[DFT-PBEsol] rhombohedral SnPb₃C₂Ge₂ [R3m, No. 160]: E_form = 0.9 eV atom⁻¹
[vdW-DF-cx] monoclinic ordered Sn₀.₁Ge₀.₁Si₀.₈C [Pm, No. 6] (remark: doubtful: it includes the strain energy of another functional's geometry): E_form = -0.1 eV atom⁻¹
[DFT-PBEsol] orthorhombic RuMo₃Si₈ [Cmmm, No. 65]: E_form = -0.2 eV atom⁻¹
[DFT-PBE] rock salt strontium telluride [Fm3̄m, No. 225] (remark: doubtful: it includes the strain energy of another functional's geometry): E_form = -1.7 eV atom⁻¹